optB88-vdW//rev-vdW-DF2 gives the reaction Ti(N(CH3)2)3Cp(g) + SiH3N(CH3)2(g) → TiSi(s) + HN(CH3)2(g) + 3 CH3NCH2(g) + 5/2 C2H4(g) (remark: this method missed its lab check, putting depositions too far uphill) an electronic energy of reaction of 4.60 eV, a free energy change of the reaction at 200 °C, 1 bar of each gas of 1.03 eV, a free energy change of the reaction at 300 °C, 1 bar of each gas of 0.32 eV and a free energy change of the reaction at 400 °C, 1 bar of each gas of -0.37 eV.
HSE06 gives a Sc-on-Zn substitution (ScZn) in cubic ordered Mg$_{0.125}$Zn$_{0.875}$Se (F$\bar{4}$3m) (ordered alloy, Wyckoff position 4b, coordinated by 4 Se at an average distance of 2.47 Å) (remark: a further charge may be stable; this method missed its lab check) a max. stable charge state q of 1 e and a lowest stable defect charge state of 0.00 e.
HSE06 on r2SCAN geometries predicts that an O atom (bonded to 1 In, 1 Ga and 1 Zn; 2.95 Å from the defect) at an O vacancy (charge +2; the missing O was bonded to 2 In, 1 Ga and 1 Zn; nearest metals In at 2.3 Å, Zn at 2.5 Å, Ga at 2.8 Å, In at 2.8 Å and Ga at 3.0 Å) in amorphous In-Ga-Zn oxide (In:Ga:Zn = 1:1:2) (remark: such values missed their lab check; a learned potential made the glass) has a ¹⁷O C_Q of 4.63 MHz.
ωB97M-V/SMD//B3LYP-D4 predicts that the first transition state in the aqueous cleavage of the Ge-O bond of Ge(GeH3)2(OH)-OGeH3 (a cluster model of germanium's native oxide) by F⁻ (3 further explicit waters, etchant at 1 mol/L, associative path; at this point: Ge-F forms) has a Wiberg bond index (WBI) for the Ge-O bond to the departing group of 0.69, an IAO atomic charge at the Ge centre of 0.92 e, an intrinsic atomic orbital (IAO) charge of the departing oxygen of -0.93 e and a Wiberg bond index of the forming Ge–F bond of 0.11.
r2SCAN+rVV10 gives the band of the bend of OH bonded to two Zr (the higher in wavenumber of 2 such; 3 modes per cell) at the reacting site after the step O-H* + SiMe3(NMe2) → O-SiMe3* + HNMe2 on hydroxylated monoclinic ZrO2(001), with 7.5 bridging OH per nm² (1.1 nm² cell) (remark: such values missed their lab check in r2SCAN+rVV10; the product may have lower forms) a minimum harmonic wavenumber among the band's modes of 1067 cm⁻¹ and a harmonic wavenumber of the highest mode in the band of 1113 cm⁻¹.
HSE06 gives B substituting for Si, plus added H, near the interface of the HfO$_{2}$/SiO$_{2}$ stack on Si$_{0.75}$Ge$_{0.25}$(001) strained to Si (7.3 Å beneath interface 1 in Si$_{0.75}$Ge$_{0.25}$, upper (001) Si$_{0.75}$Ge$_{0.25}$–SiO$_{2}$ interface) (remark: one site in one model; not checked against measurements) an E$_{b}$(H) at constant q = -1 (vs. free H atom, E$_{b}$ > 0 means bound) of 0.88 eV, a H BE w.r.t. isolated atom (Fermi level at Si$_{0.75}$Ge$_{0.25}$ VB maximum, positive = bound) of 2.05 eV, a binding energy with respect to free atomic hydrogen for a mid-gap Fermi level in Si$_{0.75}$Ge$_{0.25}$ (positive means favourable) of 1.60 eV and a binding energy with respect to free atomic hydrogen for a Fermi level at the Si$_{0.75}$Ge$_{0.25}$ conduction-band edge (positive means favourable) of 1.14 eV.
r2SCAN+rVV10 predicts that polar orthorhombic (Pca21) Hf0.5Zr0.5O2 with Ti on 12.5% of the cation sites (clamped to the polar phase's (001) plane at +2% biaxial strain, in its own lowest orientation, one quasi-random Hf14Zr14Ti4O64 cell) (remark: not checked against measurements) has a shortest axis of the pseudocubic unit cell of 4.957 angstrom, an intermediate axis length of the pseudocubic unit cell of 5.096 angstrom and a longest edge of the pseudocubic cell of 5.340 angstrom.
r2SCAN predicts that the complex formed by a native C interstitial and a native C interstitial ($\mathrm{C_{i}}$–$\mathrm{C_{i}}$) in 4H-SiC (P6$_{3}$mc) (total spin moment of 0 μB in the +2 charge state and 1 μB in the +1 charge state) has a total mass-weighted distortion ΔQ (+2/+1) of 0.71 amu^½ Å and a maximum atomic displacement between charge states +2 and +1 of 0.09 angstrom.
PBEsol gives the band of the bend of CH bonded to two C and two Mo (mixed with the C-C stretch of CH bonded to two C and Mo; the highest in wavenumber of 7 such; one mode per cell) at the reacting site after the step RuCp2 → Ru(C5H5)* + C5H5* on Mo(110) with no preadsorbed species (1.1 nm² supercell) (remark: not checked against measurements; the product may have lower forms) an I$_{IR}$ per cell (E ⊥ surface) of 0.0 km/mol.
r2SCAN gives Sn on Ga's site next to Zn on Ga's site in wurtzite GaN (P63mc) (charge 0) (remark: such values missed their lab check) a N 1s initial-state CLS (binding-energy scale, perfect-crystal reference) of one atom at a distance of 1.2 Å from the defect centre of 0.00 eV, a N 1s initial-state CLS (binding-energy scale, perfect-crystal reference) of one atom at a distance of 2.2 Å from the defect centre of 0.41 eV, an average change in nitrogen 1s binding energy from its perfect-crystal value for 2 atoms 2.5 Å from the defect center (initial-state approximation) of -0.47 eV, an average change in nitrogen 1s binding energy from its perfect-crystal value for 2 atoms 3.2 Å from the defect center (initial-state approximation) of 0.44 eV, a N 1s initial-state CLS (binding-energy scale, perfect-crystal reference) of one atom at a distance of 3.4 Å from the defect centre of -0.53 eV and a N 1s initial-state CLS (binding-energy scale, perfect-crystal reference) of one atom at a distance of 4.6 Å from the defect centre of 0.22 eV.
TASK gives nitrogen on the silicon site near the Si$_{3}$N$_{4}$/silicon(001) interface (Si side of interface 1, d = 4.3 Å) (remark: one site in one model; a metastable level in HSE06; the same calculation in HSE06 missed its lab check) an E$_{t}$ − E$_{v}$ (+1/0), Si of 0.79 eV and an E$_{t}$ − E$_{v}$ (0/-1), Si of 0.68 eV.
r2SCAN+rVV10 predicts that O3 adsorbed on α-cristobalite SiO2(101) with 4.9 NH2 per nm² (coverage 0.61 per nm², intact) (remark: the surface is metastable, as it has a lower form; at best metastable, as a reacted form is lower in r2SCAN+rVV10) has a Bader charge on the adsorbate (net, positive for electron loss) of -0.18 e and a vacuum level shift upon adsorption of 0.25 eV.